monoclinic NaLaSnSe4 (space group P2_1, monoclinic) by DFT-r2SCAN -> density ρ 4.50 g/cc, E_coh 3.93 eV atom⁻¹
monoclinic NaPH2S4 (space group P2_1, monoclinic) by DFT-r2SCAN -> density ρ 1.85 g/cc, energy above the lowest-energy combination of other phases 19 meV per atom, E_coh 3.10 eV atom⁻¹